Simulation summary

With BEEF-vdW, we obtain for Au3Ge (space group Pmmn) (remark: doubtful: it includes the strain energy of another functional's geometry) an enthalpy of formation of 0.08 eV atom⁻¹.

Calculations on beta-O (space group R-3m) with BEEF-vdW yield a total magnetic moment per atom of 1.00 μ_B/atom.